First-principles data

compound	case	method	remark	conduction band minimum below the vacuum level [eV]
NiAsS₃	free-standing 2D crystal	revPBE	-	4.9
MoTe₂ (molybdenum(IV) telluride)	free-standing 2D crystal, biaxially strained in plane by +1.5%	PW91	-	4.1
SnO	sheet, +1% uniaxial strain along a shortest lattice vector, other dimensions held	DFT (PBEsol)	-	2.5
BiSb₅Te₉	free-standing 2D crystal	PBE+D3	-	4.4
CaH₄ZnO₄	free-standing 2D crystal, biaxially strained in plane by +1%	WC	-	1.5
GaSbTe₃	free-standing 2D crystal	PBE+rVV10L	-	4.7
PtPdS₄	free-standing 2D crystal, biaxially strained in plane by -3%	r2SCAN meta-GGA	-	5.2
BiSbSeTe₂	free-standing 2D crystal, biaxially strained in plane by +2%	DFT (PBEsol)	doubtful	4.8
Zn₂NBr	free-standing 2D crystal	PBEsol+SOC	-	3.8
Cu2WS4	sheet, +2% uniaxial strain in its plane, at right angles to a shortest lattice vector	PW91+U	-	4.3
InNbS4	sheet	HSEsol	-	6.0
Hf₂TiS₃Se₃	free-standing 2D crystal, biaxially strained in plane by +2%	rev-vdW-DF2	-	5.5
Sb2Te3	sheet	DFT (PBE)	-	4.2
Sn₂SiGeSe₈	free-standing 2D crystal	DFT (PBE)	-	5.6
ordered AlSe₀.₅S₀.₅	free-standing 2D crystal	DFT (PBEsol)	doubtful	4.1
In₃Al₂GaSe₆	free-standing 2D crystal, lattice fixed to that of In₃Al₂GaS₆	HSE06@PBE	doubtful	3.9
MnSb₂Se₂Te₂	free-standing 2D crystal	HSE06 hybrid DFT	-	4.4
HfSn₂SSe₅	free-standing 2D crystal, biaxially strained in plane by +0.75%	DFT-LDA	-	5.8
GeSe (germanium(II) selenide)	free-standing 2D crystal	DFT-LDA	-	3.5
BiSbSe₃	free-standing 2D crystal, biaxially strained in plane by +0.75%	r2SCAN+D4	doubtful	5.1
CdZnI4	sheet	DFT (PBEsol)	-	4.0
H₂CdO₂	free-standing 2D crystal, biaxially strained in plane by -1%	r2SCAN meta-GGA	-	1.7
GeTe (germanium(II) telluride)	free-standing 2D crystal	revPBE	-	3.3
SnGeSeTe	sheet, -1.6% uniaxial strain along a shortest lattice vector	HSE06@PBE	doubtful	3.2
Sb₂Se₃ (antimony(III) selenide)	free-standing 2D crystal	LAK	-	4.1
MoSeTe	sheet, +1.5% biaxial strain in its plane	DFT (PBEsol)	doubtful	4.9
ZrI2	sheet	HSE06@PBE	-	3.4
MoSe₂ (molybdenum(IV) selenide)	free-standing 2D crystal	MS2	-	3.9
ordered Sn₀.₅Ge₀.₅O	free-standing 2D crystal	DFT (PBE)	-	2.5
CrBr₃ (chromic bromide)	free-standing 2D crystal	DFT (PBE)	-	4.8
ordered MoS₀.₅Se₁.₅	free-standing 2D crystal	DFT (PBE)	doubtful	3.8
GaSe (gallium monoselenide)	free-standing 2D crystal, uniaxial strain εxx = -0.5%, x ∥ shortest lattice vector	DFT (PBE)	-	4.0